r²SCAN+rVV10 run on polar orthorhombic (Pca21) ZrO2, (011) film at -3% biaxial strain, uniform polarization reversal through the tetragonal structure (remark: not checked against measurements) finished: polarisation switching barrier = 31.2 meV per formula unit, Ps along c (ΔP/2) = 59.6 μC/cm², spontaneous polarisation normal to the film surface, Ps,⊥ = 43.4 μC/cm²
PBEsol ΔSCF on r²SCAN+rVV10 geometries run on Ir(111) surface with a 1/4 ML (2×2) oxygen overlayer in fcc hollow sites, surface Ir atom (bonded to 9 Ir, and to Si of the adsorbate; 1.2 Å below the adsorbate-free surface's top heavy atom) beside intact adsorbed SiH3, surface coverage 0.98 nm⁻² (remark: its lab check passed, but had no case like this; at best metastable, as a reacted form is lower) finished: BE(Ir 4f7/2) relative to the Fermi edge with single-line experimental calibration = 60.23 eV, EB(Ir 4f7/2) − EB(substrate Ir 4f7/2) = -0.58 eV
LAK on r²SCAN geometries run on a-InZnO (In:Zn = 1:2), Zn atom (bonded to 4 O; 3.27 Å from the defect) at an O vacancy (charge 0; the missing O was bonded to 1 In and 2 Zn; nearest metals Zn at 1.6 Å, Zn at 1.6 Å, In at 1.9 Å, Zn at 3.3 Å and Zn at 3.4 Å) (remark: such values missed their lab check; a learned potential made the glass) finished: ⁶⁷Zn quadrupolar coupling constant C_Q = 26.1 MHz
PBEsol on HSE06 geometries run on β-gallium(III) oxide, gold on the gallium site, charge +1, spin 1/2, on the Ga site with 6 O at a mean 2.00 Å, about C1 symmetry, nucleus: O with 3 Ga at 1.87 to 2.05 Å and 1 Au at 2.25 Å, 2.25 Å from the atom with the most spin finished: ¹⁷O Fermi contact term = -65.0 MHz, anisotropic ¹⁷O hyperfine coupling constant b (A∥ = a + 2b) = -31.3 MHz, eQV_zz/h at the ¹⁷O nucleus = -1.92 MHz, ∫(ρ↑ − ρ↓) dV over the atom's Voronoi cell = 0.196 electrons
r²SCAN+rVV10 run on OH-covered a-SiO2 with 4.1 OH sites per nm², reaction O-H* + O-SnMe(NMe2)2* → (O)2SnMe(NMe2)* + HNMe2 (later ligand exchange; following O-H* + SnMe(NMe2)3 → O-SnMe(NMe2)2* + HNMe2; the grafted Sn is bonded to one O of the surface), A_cell = 1.45 nm² (remark: one patch of a glass that a learned potential made) finished: E_HOMO − E_vac of the slab before the reaction step = -5.19 eV, slab LUMO energy relative to vacuum before the reaction step = -1.33 eV, outward dipole moment of the cell at the transition state relative to the unreacted surface = 0.19 e Å
HISS run on ordered Hf0.5Zr0.5O2 (space group Pc), aluminum on the hafnium site, spin-polarized, total moment 1 μB at charge state 0 and 0 μB at charge state -1 (remark: the same atoms are lower as another defect) finished: ΔQ in the one-dimensional configuration coordinate diagram (0/-1) = 3.31 amu^½ Å, max. atomic displacement, 0/-1 = 0.23 Å
PBEsol on rescaled r²SCAN geometries run on Nb3Al (space group Pm-3n), free-standing 0.92 nm diameter [110] nanowire, 28 atoms per repeat, as Al7Nb21, 300 K, current along the wire (remark: not checked against measurements; functionals differ widely on its moments) finished: ballistic conductance for a Fermi level shift of -0.2 eV = 1.83 G₀, ballistic conductance for a Fermi level shift of -0.1 eV = 1.34 G₀, ballistic conductance for a Fermi level shift of +0.1 eV = 0.674 G₀, ballistic conductance for a Fermi level shift of +0.2 eV = 1.08 G₀
r²SCAN run on Mn segregated to the coincidence interface between Mo(110) and N-terminated wurtzite AlN(000-1), one solute per 0.84 nm² of interface, lattice-matched at 6:5 surface cells with a 19.5° twist, mismatch strain of 1.4% and -0.6% taken up by AlN (remark: this method missed its lab check; an idealized interface, with no sites tried inside the AlN; includes a transfer of charge that parted faces wouldn't have) finished: ΔW_sep per solute atom (Rice-Wang), solute on the AlN fracture surface, negative for embrittlement = -2.32 eV, ΔW_sep/A, solute on the AlN fracture surface = -0.44 J/m^2
transition-state theory on RPBE//r²SCAN+rVV10 run on Si(110), with one F on each top Si atom, etch step (*Si)SiF3 + H2O(g) → *SiH + SiF3(OH)(g) (H2O breaking the last Si-Si back bond; once the site has reacted with 2 F2), 1.25 nm² cell (remark: r2SCAN+rVV10 missed its lab check on barriers) finished: log₁₀[r(1 Torr, 25 °C)/s⁻¹] for reaction from the gas phase (r per free site) = -21.2, log₁₀[r(1 Torr, 250 °C)/s⁻¹] for reaction from the gas phase (r per free site) = -11.7, log₁₀[r(1 Torr, 600 °C)/s⁻¹] for reaction from the gas phase (r per free site) = -6.5
TASK run on interstitial H near the interface of amorphous La2O3 on amorphous SiO2, 1.8 Å into the amorphous La2O3 from interface 2, bonded to 1 O at charge +1, bonded to 3 La at charge -1 (remark: one site in one model; shallow levels aren't counted; includes a wider rearrangement of the stack) finished: lowest-formation-energy charge state with the Fermi level at the valence band edge of amorphous La2O3 = 1 e, stable charge state at the CBM of amorphous La2O3 = -1 e
HSE06 run on alpha-aluminum oxide (space group R-3c), magnesium on the aluminum site next to magnesium on the aluminum site, charge -1, spin 1/2, about C1 symmetry, nucleus: Mg with 6 O at 1.95 to 2.06 Å, part of the defect, 2.02 Å from the atom with the most spin (remark: the isotropic part lacks core polarization) finished: isotropic HFCC of magnesium-25 = 1.89 MHz, ²⁵Mg axial hyperfine parameter b (A∥ = a + 2b) = -0.36 MHz
HSE06-D3(BJ)//r²SCAN+rVV10 run on (100) surface of HfF4 with one extra HfF4 unit, reaction Hf(OCH3)2* + F* + Si(CH3)3(OCH3)(g) → Hf(OCH3)3* + SiF(CH3)3(g) at the added Hf atom (originally bonded to 6 F), 1.52 nm² slab cell (remark: not checked against measurements) finished: ligand-uptake reaction energy = -0.51 eV
r²SCAN+rVV10 run on Y2Si2O7 with an amorphous structure, reaction Si-O + HF → Si-F + H-O of one molecule with one Si-O bond, TS structure for a 1.64 Å scissile bond chosen as representative, where the attacked silicon has 4 O ligands and the leaving oxygen binds 2 Si at 134° to the bond (remark: a learned potential made the glass; other bonds change too; leaves out any barrier to the bond's final parting) finished: net atomic charge on the attacked Si (Bader) = 3.19 e, AIM charge on the departing oxygen atom = -1.58 e, Bader charge of the fluorine from the molecule = -0.82 e, net atomic charge of the transferred H from Bader analysis = 0.71 e
HSE06 run on C on Si's site near the interface of SiO2 on 4H-SiC(1-100), 1.3 Å into the amorphous SiO2 from interface 1, at a site bonded to 4 O (remark: one site in one model; this method missed its lab check) finished: isotropic HFCC (17O) of the atom with the largest spin population, charge state +1 = -42.4 MHz
binary-encounter-Bethe (BEB) theory on G0W0 levels//ωB97X-D3(BJ) run on gaseous RuOBr2, name: dibromooxoruthenium (remark: not checked against measurements; a ground state's spin is unsure) finished: peak electron-impact total ionization cross section (TICS) = 14.9 Å², incident electron energy at maximum ionization cross section = 70 eV
r²SCAN run on extra O atom at an interstitial site near the amorphous HfO2/amorphous InGaZnO4 interface, 0.7 Å into amorphous InGaZnO4 from interface 2, bonded to 1 Hf + 1 In + 1 O at charge +1 and to 2 Hf + 1 In at charge -2 (remark: one site in one model; the glass itself may hold the carrier; the same calculation in HSE06 missed its lab check) finished: Et − Ev (+1/0), a-InGaZnO4 = 0.72 eV